Computed values

formula & case & functional & remark & work function [eV] \\
\hline
SnZrS2Te2 & sheet, -0.75% biaxial strain in its plane & rev-vdW-DF2 & doubtful & 4.45 \\